Simulation summary

Crystal, Symmetry, Case, Theory, Formation energy [eV]
Cl4Mn, C2/c, "neutral native chlorine interstitial, 30-atom cell, Mn-rich", rVV10, 2.32
HfS2SnTe2, P3m1, "neutral tellurium-on-tin antisite (next to 6 Te), 36-atom cell, from the pure elements", rVV10, 0.43